Task: estimate the HSE06@PBE result for hexagonal Lu2O3 (-0.75% biaxial strain parallel to (0001)).
Answer: calculated energy gap 5.86 eV
Experiment gives unstrained Lu2O3 (cubic, Ia-3) a band gap of 5.8 eV.

Task: estimate the PW91 result for Cs2Se2Te [Cmc21] (under uniaxial strain of +1.6% in the [010] direction, other dimensions fixed).
Answer: hole eff. mass (directional harmonic avg.) 1.606 m₀

Task: estimate the PET-OMAD-S+D3(BJ) (machine-learned potential) result for Cd2SeTe [P-4m2] (remark: without LO-TO splitting).
Answer: maximum zone-center phonon frequency (no LO-TO splitting) 182 cm⁻¹

Task: estimate the DFT (PBE) result for AsGa3In2P4 [Imm2] (+0.8% biaxial strain parallel to (010)).
Answer: unit-cell parameter a 4.081 Å, b 4.032 Å, unit cell dimension c 29.00 Å, density 4.438 g/cc, average nearest-neighbor distance 2.471 Å and shortest In–X distance (X in the first shell) 2.554 Å

Q: What does rVV10 give for MoSeTe [P-6m2]?
A: The compression modulus is 45 GPa.

Q: What does SevenNet-l3i5 (machine-learned potential) give for BiKO6Ru2 [Imm2] (remark: without LO-TO splitting)?
A: The maximum zone-center phonon frequency (no LO-TO splitting) is 608 cm⁻¹.

Task: estimate the DFT (PBE) result for AlN3ScY [P3m1].
Answer: mean atomic volume 11.6 Å3/atom

Task: estimate the PET-OMat-S (machine-learned potential) result for BaCrSb2 [I4/mmm].
Answer: mean atomic volume 31.2 Å3/atom